Compound	System	Theory	Remark	Result
homogeneous gas reaction in which CuCl oxidatively adds SiH$_2$Cl$_2$ to afford Cu(SiH$_2$Cl)Cl$_2$	-	ωB97X-D3(BJ)	a species has a lower, rearranged form; an atom bridges the metal and another atom in the product; the path may end in a higher isomer of the product; a species is a high-lying triplet, not what would really form	interatomic distance of the former Si–Cl bond in the product 4.32 Å; residual Si···Cl Mayer bond order in the product after cleavage of that bond 0.00; MBO(Cu–Si) for the new bond in the product 0.30
the gas-phase ligand exchange SiHCl3 + SnCl4 → SiCl4 + SnHCl3	-	ωB97X-D3(BJ)	-	length of the new silicon–chlorine bond in the first reaction product 2.02 Å; Mayer bond order between the newly bonded Si and Cl atoms in the first product 1.25; first product's Hirshfeld charge on silicon 0.34 e; Sn-H bond length in the second product (bond formed by the reaction) 1.69 Å; Sn–H Mayer bond order in the second product (new bond) 0.91; net charge on Sn in the second product from Hirshfeld population analysis 0.55 e
the transition state of the gas-phase ligand exchange VCl4 + SiH2Cl2 → VHCl3 + SiHCl3	doublet path	ωB97X-D3(BJ)	-	length of the forming Si–Cl bond 2.31 Å; Si–Cl Mayer bond order (forming bond) 0.64
reactant complex of the gas-phase ligand exchange Ti(N(CH3)2)2Cl2 + SiH3N(CH3)2 → Ti(N(CH3)2)3Cl + SiH3Cl	in the singlet electronic state	ωB97X-D3(BJ)	-	distance between the Si and Cl atoms that become bonded in the reaction 3.11 Å; Mayer bond index of the Si-Cl bond that the reaction creates 0.08
MoH(O)$_2$Cl + SiH$_4$ → MoH$_2$(O)$_2$ + SiH$_3$Cl ligand-exchange transition state in the gas phase	singlet-state reaction	ωB97X-D3(BJ)	-	length of the forming Si–Cl bond 2.35 Å; Si–Cl Mayer bond order (forming bond) 0.62
intermediate in the gas-phase exchange of ligands between IrCl3 and SiH(CH3)3 to give IrHCl2 and SiCl(CH3)3	triplet, whose only reacting bonds are the old Ir-Cl and the new Ir-H	ωB97X-D3(BJ)	-	distance between the Si and Cl atoms that become bonded in the reaction 3.32 Å; Mayer bond index of the Si-Cl bond that the reaction creates 0.07
transition structure for the gas-phase insertion reaction between SiHCl$_3$ and GeH$_2$ to give GeH$_2$ClSiHCl$_2$	singlet-state reaction	ωB97X-D3(BJ)	-	length of the Si-Cl bond being cleaved 2.14 Å; Mayer bond order for the Si-Cl bond being cleaved 0.92; length of the forming Si–Ge bond 2.73 Å; Si–Ge Mayer bond order (forming bond) 0.44; length of the forming Ge–Cl bond 2.53 Å; Ge–Cl Mayer bond order (forming bond) 0.39
transition state of the gas-phase ligand exchange TiCpCl3 + SiH3N(CH3)2 → Ti(N(CH3)2)CpCl2 + SiH3Cl	singlet-state reaction	ωB97X-D3(BJ)	-	length of the forming Si–Cl bond 2.11 Å; Si–Cl Mayer bond order (forming bond) 0.93
the reactant complex of the gas-phase ligand exchange InCl3 + SiH2I2 → InCl2I + SiH2ClI	singlet	ωB97X-D3(BJ)	-	distance between the Si and Cl atoms that become bonded in the reaction 3.44 Å; Mayer bond index of the Si-Cl bond that the reaction creates 0.06